Calculated properties

When a vacancy of O next to a vacancy of O in monoclinic ZrO2 (P21/c) (charge +1, spin 1/2, on the O site with 4 Zr at a mean 2.21 Å and the O site with 3 Zr at a mean 2.09 Å, about C1 symmetry, nucleus: Zr with 6 O at 2.05 to 2.18 Å, 4.14 Å from the atom with the most spin) is calculated with PBEsol on HSE06 geometries (remark: not checked against measurements), the quadrupolar coupling constant of ⁹¹Zr is -62.4 MHz. We ran r2SCAN on HSE06 geometries on a vacant oxygen site complexed with a vacant oxygen site in ZrHfO4 (Pc, monoclinic) (polar orthorhombic phase, Hf and Zr in alternate (001) planes, charge +1, spin 1/2, on the O site with 1 Hf and 2 Zr at a mean 2.11 Å and the O site with 2 Hf and 2 Zr at a mean 2.19 Å, about C1 symmetry, nucleus: Zr with 6 O at 2.10 to 2.21 Å, with the most spin) and found that its quadrupolar coupling constant of ⁹¹Zr is -58.1 MHz and its Voronoi spin population of the atom is 0.258 electrons.